Simulation summary

With r²SCAN on HSE06 geometries, we obtain for Ga_P in zinc-blende GaP (F-43m) (charge -1, spin 1/2, about Cs symmetry, nucleus: P with 4 Ga at 2.35 to 2.41 Å, 3.78 Å from the atom with the most spin, mean of 2 alike) (remark: the isotropic part lacks core polarization) an isotropic hfcc a(³¹P) of 75.2 MHz and a b(³¹P) (A∥ = a + 2b) of 16.5 MHz.
With HSE, we obtain for In_P in zinc-blende InP (charge +2, spin 1, about C3v symmetry, nucleus: P with 4 In at 2.54 to 2.55 Å, 8.39 Å from the atom with the most spin, mean of 6 alike) (remark: the ground state is unsure; the isotropic part lacks core polarization) an isotropic hfcc a(³¹P) of 9.39 MHz and a b(³¹P) (A∥ = a + 2b) of 2.39 MHz.